First-principles data

We ran r²SCAN+rVV10 on Tl<sub>2</sub>HgSnSe<sub>4</sub> (I-42m) and found that its modulus of rigidity is 15 GPa and its elastic modulus (E) is 38 GPa.
We ran a learned potential, on a structure that the potential relaxed and DFT didn't on LiOsO<sub>4</sub> (P-1) and found that its volume after relaxation with a machine-learning interatomic potential instead of DFT is 10.44 Å³/atom, its E<sub>f</sub> (MLIP energy and geometry, not DFT-relaxed) is -1.219 eV atom⁻¹ and its machine-learned force field energy above the hull of competing phases (MLFF-optimised geometry, not optimised by DFT) is 52 meV/atom.
We ran r²SCAN+U on WOCl<sub>2</sub> (C2/c) and found that its magnetic moment is 0.00 Bohr magnetons per atom.
We ran DFT-r2SCAN on RbScOsO6 (P312) and found that its volume per atom is 16.9 Å³/atom.
When AgCoF3 (P21/m) is calculated with r²SCAN+U, the density is 5.99 g cm⁻³ and the formation energy ΔE<sub>cp</sub> relative to the most competing phases is 5 meV/atom.
We ran r²SCAN+rVV10 on MnBe<sub>2</sub>P<sub>2</sub> (I-42d) and found that its enthalpy of formation is -0.38 eV atom⁻¹.
We ran DFT-r2SCAN on eulytite (Bi<sub>4</sub>Si<sub>3</sub>O<sub>12</sub>) and found that its magnetic moment is 0.00 Bohr magnetons per atom.
We ran DFT-r2SCAN on Li<sub>4</sub>PtN<sub>2</sub> (Immm) and found that its enthalpy of formation is -0.40 eV atom⁻¹.
We ran DFT-PBE on HfWOs (Cmmm) and found that its density is 18.08 g cm⁻³, its formation energy ΔE<sub>cp</sub> relative to the most competing phases is 61 meV/atom, its cohesive energy is 8.12 eV atom⁻¹ and its density of states at the Fermi level is 0.29 per eV per atom.
When Sr<sub>2</sub>NiIrO<sub>6</sub> (C2/m) is calculated with DFT-r2SCAN, the density is 7.19 g cm⁻³ and the cohesive energy is 5.17 eV atom⁻¹.
We ran HSE06+D3 on HfSCl (Pmmn) and found that its volume per atom is 20.8 Å³/atom.
We ran spin-polarised G₀W₀@r²SCAN on CrVO<sub>3</sub> (R3c) (start: r²SCAN) and found that its energy separation from the CBM up to the lowest empty d state in one-shot GW on r2SCAN is 0.00 eV.
We ran DFT-r2SCAN on Ba<sub>4</sub>S<sub>3</sub>Cl<sub>2</sub> (R-3m) and found that its density is 3.99 g cm⁻³, its formation energy ΔE<sub>cp</sub> relative to the most competing phases is 41 meV/atom and its cohesive energy is 4.74 eV atom⁻¹.
When CsHg<sub>2</sub>AlF<sub>6</sub> (Imma) is calculated with DFT-r2SCAN, the volume per atom is 17.0 Å³/atom.
We ran DFT-r2SCAN on Li<sub>4</sub>SnS<sub>4</sub> (I222) and found that its enthalpy of formation is -1.21 eV atom⁻¹.
When rhombohedral HgTiO<sub>3</sub> (R3c) is calculated with DFT-r2SCAN, the magnetic moment is 0.00 Bohr magnetons per atom.